bare W(110) slab, reaction AlMe2(OiPr) → AlMe(OiPr)* + Me* (AlMe2(OiPr) = isopropoxodimethylaluminium) at a full inhibitor layer of bis(dimethylamino)dimethylsilane (bound by SiMe2(NMe2)2 → SiC4H12N* + C2H6N*; 1.3 per nm²), 1.48 nm² cell | optB88-vdW//r2SCAN+rVV10 (remark: not checked against measurements; from a constrained structure, not a true saddle; the inhibitors move aside, over an unknown barrier; the top may be a constrained point on the way into the layer) | ΔE_TS (vs. separated reactants): 1.17 eV | change in transition-state energy on inhibition, inhibited minus uninhibited, most favourable site on each surface: 3.71 eV
product surface of O-H* + MoO2Br2 → O-MoO2Br* + HBr on methylated amorphous SiO2 (a model for SiOCH with 2.8 Si-CH3 and 1.4 OH per square nanometer), reaction MoO2Br* + H2 → MoHO2* + HBr, 1.45 nm² cell | ωB97M-V//r2SCAN+rVV10 with a CCSD(T) cluster correction (remark: not checked against measurements; one patch of a glass that a learned potential made; the slab may have a lower form) | ΔE_TS (vs. separated reactants): 1.53 eV | adsorbed-product state energy with respect to the isolated reactants: 1.06 eV
a-Ta2O5 with a surface OH coverage of 4.7 per nm², reaction O-H* + HfCl4 → O-HfCl3* + HCl at a full inhibitor layer of (dimethylamino)trimethylsilane (bound by SiMe3(NMe2) + H* → SiC3H9* + C2H7N; 3.9 per nm²), 1.27 nm² cell | rev-vdW-DF2//r2SCAN+rVV10 (remark: not checked against measurements; a higher saddle may lie on the way; an unconfirmed saddle; one patch of a glass that a learned potential made; the slab has a lower form) | ΔE_TS (vs. separated reactants): 2.74 eV | activation barrier from the adsorbed state: 3.14 eV | change in transition-state energy on inhibition, inhibited minus uninhibited, most favourable site on each surface: 3.87 eV
amorphous Al2O3 with 7.2 OH per nm², reaction RuCpEt(CO)2 → Ru(C5H5)Et(CO)* + CO (RuCpEt(CO)2 = dicarbonyl(cyclopentadienyl)(ethyl)ruthenium), 1.11 nm² cell | ωB97M-V//r2SCAN+rVV10 (remark: r2SCAN+rVV10 missed its lab check on barriers; one patch of a glass that a learned potential made; the slab has a lower form) | ΔE_TS (vs. separated reactants): 1.02 eV